DFT results

PET-OMat-S (machine-learned potential) run on AcLaSeTe₃Tl₂ [C2/m], under biaxial strain of -0.5% in the (001) plane finished: V/N = 38 A^3/atom
r²SCAN run on As₃Ga₅NSb [R3m] finished: lattice parameter a = 3.930 Å, length of lattice vector c = 48.43 Å, volumetric mass density = 5.454 g/cm^3, average nearest-neighbour interatomic distance = 2.327 Å